CaS(100)/AlSb(100) junction; r2SCAN+rVV10; work of separation W_sep 0.559 J/m2; d_min (film–substrate) 2.37 Å; interfacial dipole -1.73 eV
β-W(100)/Cs2TeBr6(100) junction; r2SCAN+rVV10 (remark: this method failed a lab check: work of separation); work of separation W_sep 0.542 J/m2
monazite-structured LaPO4(010)/Mo(110) interface; r2SCAN+rVV10 (remark: this method failed a lab check: a work of adhesion's change between two substrates); work of separation W_sep 0.970 J/m2; work of adhesion (limited to the metal's work of cohesion) 0.966 J/m2; Young's contact angle 136 degrees
CuInSe2(110)/cubic CdS(110) junction; r2SCAN+rVV10; work of separation W_sep 1.10 J/m2; d_min (film–substrate) 2.26 Å; interfacial dipole -0.00537 eV